Calculated properties

r2SCAN run on PdTlY (space group P31m), Au_Tl, 1 in 9 finished: energy of substitution = -0.37 eV
HSE06 run on Pd4AlGaS6 (space group P1) (remark: doubtful: it includes the strain energy of another functional's geometry) finished: mixing enthalpy with respect to Cm Pd2GaS3 and Cm Pd2AlS3 = -0.208 meV per atom
r2SCAN run on wolframite-type MgO4W, Mn_Mg, 1 in 4 finished: cell parameter a = 4.707 Å, b-axis lattice constant = 5.702 Å, c lattice constant = 4.940 Å, doped-site bond distance d_avg, averaged over the 6 nearest neighbours = 2.131 Å, volume change per atom = 1.084 %
HSE06 run on AgAl4Au2Pt (space group P2_1) finished: D(E) averaged from about 0.4 eV below to about 0.4 eV above EF = 0.140 states/eV per atom
r²SCAN+D3(BJ)-ATM+SOC run on Al2LaSc2 (space group P4/mbm) finished: D(E) averaged from about 0.2 eV below to about 0.2 eV above EF = 0.833 states/eV per atom
HSE06 run on CIn2Ti4 (space group I4_1/amd), (001) slab, 6.4 Å film finished: D(E) averaged from about 0.2 eV below to about 0.2 eV above EF = 0.515 states/eV per atom
PBEsol run on 3R-CuGaO2, Ru_Ga, 25% Ru finished: total spin moment per cell = 1 μB, max. atomic spin moment ms = 0.759 μB
HISS run on INZn2 (space group Pnma) finished: calculated Eg (direct) = 3.514 eV
PBEsol run on MgNb2S4 (space group Pnnm) finished: transverse sound velocity vt of the polycrystalline aggregate = 3.605 km/s, Debye temperature from elastic constants = 456.9 K
SCAN+rVV10 run on CaClNSr (space group R3m), (11-20) slab, 7.5 Å film finished: E_vac − E_VBM = 2.75 eV
LDA run on In3ScSe6Y2 (space group C2/m) (remark: doubtful: it includes the strain energy of another functional's geometry) finished: enthalpy of formation = -1.23 eV/atom
HSE06 run on MgTiZn2 (space group Fm-3m), (110) slab, 11.1 Å film finished: D(E) averaged from about 0.2 eV below to about 0.2 eV above EF = 0.407 states/eV per atom
r²SCAN+D4 run on Cu9Al4 (space group P-43m), neutral Cu vacancy (site 4 of 6), 52-atom cell, Al-rich (remark: doubtful) finished: ΔEf = 0.59 eV
HSEsol run on kutnohorite C2CaMnO6, Ag_Ca, 1 in 4 finished: calculated largest energy gap near the Fermi level = 4.195 eV, calculated energy separation between the highest filled and lowest empty states = 0.000 eV, total spin moment per cell = 19 μB, max. atomic spin moment ms = 4.601 μB
r2SCAN run on Ag2AsMn2S6 (space group C2/m) (remark: not the ground state) finished: magnetic moment per atom = 0.64 μB/atom
r2SCAN run on ordered Sr1.5Ca0.5Zn, slab cut parallel to the (110) plane, about 8 Å thick, with Ba for the outermost Ca finished: workfunction = 2.63 eV
HSE06 run on AsCaMgPSr (space group Cmc2_1), neutral v_Sr, 60-atom cell finished: calculated largest energy gap near the Fermi level = 1.689 eV
PBEsol run on Ca2SnO4 (space group Imma), In substituting for Sn, 1 in 4 finished: energy of substitution = 2.48 eV
HSE03 run on ordered Cd0.5Hg0.5Te (space group P3m1), (11-20) slab, 9.2 Å film (remark: doubtful: it includes the strain energy of another functional's geometry) finished: surface formation energy = 0.15 J/m^2
optPBE-vdW run on AsSc4Te3 (space group Cmmm), P_As, 1 in 4 finished: D(E) averaged from about 0.4 eV below to about 0.4 eV above EF = 0.625 states/eV per atom
MS1 run on CaF12Sb2 (space group P-1), ultrathin sheet, 1 layer (remark: doubtful: it includes the strain energy of another functional's geometry) finished: enthalpy of formation = -2.59 eV/atom
HSE06 run on Hf6MnSn2 (space group P-62m), neutral Hf vacancy (13-fold site), 27-atom cell, from the pure elements (remark: doubtful: it includes the strain energy of another functional's geometry) finished: ΔEf = 2.15 eV
HSE06 run on Cl2Ni3O10Se4 (space group C2/m), Sb_Se, 1 in 8 (remark: not the ground state) finished: energy of substitution = 0.14 eV
MACE-MPA-0 (machine-learned potential) run on Sr2Pd2Zn3 (space group C2/m) finished: K0 = 46 GPa
r²SCAN+SOC run on ScTe (space group P4/nmm), (110) slab, 14.1 Å film finished: D(E) averaged from about 0.2 eV below to about 0.2 eV above EF = 0.577 states/eV per atom
SOGGA run on Pt2S8SnTi (space group P2/m), Rh_Pt (site 1 of 2), 1 in 4 (remark: doubtful: it includes the strain energy of another functional's geometry) finished: energy of substitution = 0.25 eV
HSE06 run on Mo5Nb6Rh (space group Immm) finished: D(E) averaged from about 0.4 eV below to about 0.4 eV above EF = 0.466 states/eV per atom
HSE06+D3 run on Se2Te (space group C2), ultrathin sheet, 3 layers finished: nearest-neighbor distance averaged over all atoms = 2.431 Å, height difference Δz between the highest and lowest atoms = 10.05 Å, mean interlayer distance = 4.143 Å
HSE12 run on CrKS2 (space group P-3m1), (10-10) slab, 6.2 Å film finished: calculated electronic band gap = 1.84 eV
PBEsol run on ordered Ta0.5Nb0.5W (space group F-43m) finished: D(E) averaged from about 0.4 eV below to about 0.4 eV above EF = 0.705 states/eV per atom, isotropic shear modulus μ (Hill approximation) = 84.82 GPa, E_VRH = 229.3 GPa, second-order elastic constant C11 = 403.1 GPa, second-order elastic constant C12 = 185.2 GPa, second-order elastic constant C44 = 71.69 GPa
AM05 run on LaAuZn2Ge (space group I4mm), (100) surface, 8.5 Å film finished: workfunction = 3.05 eV
PBEsol run on Al2MgO4 (space group I4_1/amd), Fe_Mg, 1 in 4 finished: total spin moment per cell = 4 μB, max. atomic spin moment ms = 3.461 μB